{"formula": "B2 CoAl", "sg": "Pm-3m", "case": "(110) surface, 18.1 Å film", "xc": "MEAM (force field)", "surface energy [J/m²]": 1.77}
{"formula": "cubic PdSe₂", "case": "(111) face, 3.6 Å slab", "xc": "GGA-PBE", "surface energy [J/m²]": 0.58}
{"formula": "trigonal CV₂", "sg": "No. 164", "case": "(112̄0) face, 7.2 Å slab", "xc": "GGA-PBEsol", "surface energy [J/m²]": 3.64}
{"formula": "O3-NaO₂Sc", "case": "(112̄0) face, 6.3 Å slab", "xc": "PET-OMat-S (machine-learned potential)", "surface energy [J/m²]": 1.32}
{"formula": "cubic S₂Sn", "sg": "No. 227", "case": "(001) face, 5.2 Å slab", "xc": "MACE-MPA-0+D3(BJ) (machine-learned potential)", "surface energy [J/m²]": 0.55}
{"formula": "tetragonal N₅Sc₃Y₂", "sg": "No. 139", "case": "(110) face, 7.0 Å slab", "xc": "GGA-PBEsol", "surface energy [J/m²]": 1.10}
{"formula": "wurtzite InSb", "case": "(112̄0) face, 4.6 Å slab", "xc": "GGA-PBEsol", "surface energy [J/m²]": 0.36}
{"formula": "InGaSb2", "sg": "Cm", "case": "(010) surface, 8.6 Å film", "xc": "r²SCAN+D3(BJ)-ATM", "remark": "doubtful: it includes the strain energy of another functional's geometry", "surface energy [J/m²]": 0.53}
{"formula": "rhombohedral CdHgSSe", "sg": "No. 160", "case": "(112̄0) face, 6.3 Å slab", "xc": "MACE-MPA-0 (machine-learned potential)", "surface energy [J/m²]": 0.23}
{"formula": "W2Ga5", "sg": "P4/mbm", "case": "(100) surface, 9.1 Å film", "xc": "r²SCAN+rVV10", "remark": "doubtful: it includes the strain energy of another functional's geometry", "surface energy [J/m²]": 1.86}
{"formula": "rock-salt CTa", "sg": "No. 225", "case": "(110) face, 7.9 Å slab", "xc": "MACE-MPA-0 (machine-learned potential)", "surface energy [J/m²]": 2.69, "measured": "CTa (phase not stated): mean surface energy 1.29 J/m² (1373 K)"}
{"formula": "rhombohedral Ag₂BrCl₄Cu₃", "sg": "No. 160", "case": "(112̄0) face, 5.9 Å slab", "xc": "GGA-PBE", "surface energy [J/m²]": -0.06}
{"formula": "CaSiGe", "sg": "R3m", "case": "(11-20) surface, 9.7 Å film", "xc": "r²SCAN+D3(BJ)", "remark": "doubtful: it includes the strain energy of another functional's geometry", "surface energy [J/m²]": 1.17}
{"formula": "trigonal Al₄As₂PSb", "sg": "No. 156", "case": "(112̄0) face, 4.1 Å slab", "xc": "r²SCAN", "surface energy [J/m²]": 0.59}
{"formula": "Cd3Zn2S5", "sg": "Cm", "case": "(010) surface, 7.9 Å film", "xc": "GGA-PBEsol", "surface energy [J/m²]": 0.43}
{"formula": "SnPbS2", "sg": "P4/mmm", "case": "(110) surface, 5.9 Å film", "xc": "LAK", "remark": "doubtful: it includes the strain energy of another functional's geometry", "surface energy [J/m²]": 0.00}